Calculated properties

* In8Sb16Sn4TcZn3 (space group P-4m2): r2SCAN+rVV10 maximum local magnetic moment 0.43 μB, magnetisation μ_0M 0.01 T, spin polarization ratio at the Fermi energy (absolute value) 47 %, FM stabilisation energy against the most favourable competing order 4 meV per magnetic atom
* FeNi5Si (space group P4/mmm): r²SCAN (remark: the magnetic order is undecided) maximum local magnetic moment 3.28 μB, magnetisation μ_0M 0.72 T, spin polarization ratio at the Fermi energy (absolute value) 35 %, FM stabilisation energy against the most favourable competing order 2.1 meV per magnetic atom
* Ti2ZnO (space group Cmcm): r²SCAN (remark: the magnetic order is undecided) maximum local magnetic moment 0.38 μB, magnetisation μ_0M 0.00 T, spin polarization ratio at the Fermi energy (absolute value) 0.00 %, FM stabilisation energy against the most favourable competing order -3 meV per magnetic atom
* CsN40Si20Ti2W8 (space group Pm): r²SCAN (remark: the magnetic order is undecided) maximum local magnetic moment 0.09 μB, magnetisation μ_0M 0.01 T, spin polarization ratio at the Fermi energy (absolute value) 1 %
* Mg5Ni3O18Ta4 (space group P3): r2SCAN+U (remark: the magnetic order is undecided) maximum local magnetic moment 1.71 μB, magnetisation μ_0M 0.07 T, FM stabilisation energy against the most favourable competing order -1 meV per magnetic atom
* B14Bi7Fe6LaO42 (space group R-3): HSE maximum local magnetic moment 4.08 μB, magnetisation μ_0M 0.00 T, FM stabilisation energy against the most favourable competing order -5 meV per magnetic atom
* HfSe12TcTiZr3 (space group P1): r2SCAN+rVV10 maximum local magnetic moment 2.03 μB, magnetisation μ_0M 0.00 T, FM stabilisation energy against the most favourable competing order -27 meV per magnetic atom
* BiCl4Fe (space group Pban): r²SCAN maximum local magnetic moment 3.42 μB, magnetisation μ_0M 0.00 T, FM stabilisation energy against the most favourable competing order -2 meV per magnetic atom
* Ni9O12Rh2 (space group C2/m): r2SCAN+U maximum local magnetic moment 1.66 μB, magnetisation μ_0M 0.00 T, FM stabilisation energy against the most favourable competing order -74 meV per magnetic atom
* O48SiW12Y11 (space group P1): HSE (remark: the magnetic order is undecided) maximum local magnetic moment 0.76 μB, magnetisation μ_0M 0.06 T, FM stabilisation energy against the most favourable competing order -1 meV per magnetic atom
* potassium beta-ferrite (Fe11KO17): r2SCAN+U maximum local magnetic moment 3.97 μB, magnetisation μ_0M 0.00 T, FM stabilisation energy against the most favourable competing order -250 meV per magnetic atom
* Sb2SiTi4 (space group I4/mcm): r²SCAN (remark: the magnetic order is undecided) maximum local magnetic moment 0.30 μB, magnetisation μ_0M 0.00 T, spin polarization ratio at the Fermi energy (absolute value) 0.00 %, FM stabilisation energy against the most favourable competing order -3 meV per magnetic atom